DFT results

[ωB97M-V//ωB97X-D3(BJ)] protonolysis reaction Si(CH₃)₃(OCH₃)(g) + CH₃OH(g) → Si(CH₃)₂(OCH₃)₂(g) + CH₄(g): Eckart tunneling factor at the highest transition state (100 °C) = 1.7, Eckart tunneling factor at the highest transition state (200 °C) = 1.4, Eckart tunneling factor at the highest transition state (300 °C) = 1.2, Eckart tunneling factor at the highest transition state (400 °C) = 1.2
[ωB97M-V//ωB97X-D3(BJ)] homogeneous gas reaction Al(C₂H₅)₃ + O → Al(C₂H₄)(C₂H₅)₂ + OH (abstraction by O): Eckart tunneling factor at the highest transition state (100 °C) = 1, Eckart tunneling factor at the highest transition state (200 °C) = 1, Eckart tunneling factor at the highest transition state (300 °C) = 1, Eckart tunneling factor at the highest transition state (400 °C) = 1
[ωB97M-V//ωB97X-D3(BJ)] the gas-phase insertion MoH2(EtCp)2 + SiH2 → MoH(EtCp)2(SiH3): Eckart tunneling factor at the highest transition state (100 °C) = 1, Eckart tunneling factor at the highest transition state (200 °C) = 1, Eckart tunneling factor at the highest transition state (300 °C) = 1, Eckart tunneling factor at the highest transition state (400 °C) = 1
[ωB97M-V//ωB97X-D3(BJ)] gas-phase reaction SiH[N(CH₃)₂]3 + Zn(C₂H₅)₂ → Si(CH₂CH₃)[N(CH₃)₂]3 + ZnH(C₂H₅): Eckart tunneling factor at the highest transition state (100 °C) = 1, Eckart tunneling factor at the highest transition state (200 °C) = 1, Eckart tunneling factor at the highest transition state (300 °C) = 1, Eckart tunneling factor at the highest transition state (400 °C) = 1
[ωB97M-V//ωB97X-D3(BJ)] protonolysis reaction WO(OH)₂F₂(g) + H₂O(g) → WO(OH)₃F(g) + HF(g): Eckart tunneling factor at the highest transition state (100 °C) = 1, Eckart tunneling factor at the highest transition state (200 °C) = 1, Eckart tunneling factor at the highest transition state (300 °C) = 1, Eckart tunneling factor at the highest transition state (400 °C) = 1
[ωB97M-V//ωB97X-D3(BJ)] gas-phase abstraction Mo((CH3)3CN)2Cl2 + H → Mo(CH3C(CH2)(CH3)N)((CH3)3CN)Cl2 + H2: Eckart tunneling factor at the highest transition state (100 °C) = 3.5, Eckart tunneling factor at the highest transition state (200 °C) = 2.1, Eckart tunneling factor at the highest transition state (300 °C) = 1.7, Eckart tunneling factor at the highest transition state (400 °C) = 1.5
[ωB97M-V//ωB97X-D3(BJ)] protonolysis reaction Rh(NH₂)₂F₄(g) + NH₃(g) → Rh(NH₂)₃F₃(g) + HF(g): Eckart tunneling factor at the highest transition state (100 °C, quartet path) = 1, Eckart tunneling factor at the highest transition state (200 °C, quartet path) = 1, Eckart tunneling factor at the highest transition state (300 °C, quartet path) = 1, Eckart tunneling factor at the highest transition state (400 °C, quartet path) = 1
[ωB97M-V//ωB97X-D3(BJ)] gas-phase abstraction Rh(MeCp)(chd) + NH2 → Rh(cyclo[CH2CHCHCHCHCH])(MeCp) + NH3, chd: 1,3-cyclohexadiene: Eckart tunneling factor at the highest transition state (100 °C) = 0.44, Eckart tunneling factor at the highest transition state (200 °C) = 0.48, Eckart tunneling factor at the highest transition state (300 °C) = 0.51, Eckart tunneling factor at the highest transition state (400 °C) = 0.53
[ωB97M-V//ωB97X-D3(BJ)] protonolysis reaction MoF₅(g) + H₂O₂(g) → Mo(OOH)F₄(g) + HF(g): Eckart tunneling factor at the highest transition state (100 °C) = 0.83, Eckart tunneling factor at the highest transition state (200 °C) = 0.85, Eckart tunneling factor at the highest transition state (300 °C) = 0.86, Eckart tunneling factor at the highest transition state (400 °C) = 0.88
[ωB97M-V//ωB97X-D3(BJ)] the gas-phase protolysis Pt(CH3)CpI2 + HI → PtCpI3 + CH4: Eckart tunneling factor at the highest transition state (100 °C) = 1.5, Eckart tunneling factor at the highest transition state (200 °C) = 1.3, Eckart tunneling factor at the highest transition state (300 °C) = 1.2, Eckart tunneling factor at the highest transition state (400 °C) = 1.1
[ωB97M-V//ωB97X-D3(BJ)] protonolysis reaction WH(CH₃)₅(g) + H₂(g) → WH₂(CH₃)₄(g) + CH₄(g): Eckart tunneling factor at the highest transition state (100 °C) = 1.4, Eckart tunneling factor at the highest transition state (200 °C) = 1.2, Eckart tunneling factor at the highest transition state (300 °C) = 1.1, Eckart tunneling factor at the highest transition state (400 °C) = 1.1
[ωB97M-V//ωB97X-D3(BJ)] gas-phase reaction of Co(CO)₃ with CH₄ giving the oxidative-addition product CoH(CH₃)(CO)₃: Eckart tunneling factor at the highest transition state (100 °C) = 1.2, Eckart tunneling factor at the highest transition state (200 °C) = 1.1, Eckart tunneling factor at the highest transition state (300 °C) = 1.1, Eckart tunneling factor at the highest transition state (400 °C) = 1.1